Calculated properties

We ran HSE on triclinic Ag₂In₂S₃Se₃Zn₂ (space group No. 1) (remark: doubtful: it includes the strain energy of another functional's geometry) and found that its energy of mixing from AgZnInS3 and AgZnInSe3 in the Cm structure is 4.256 meV/atom.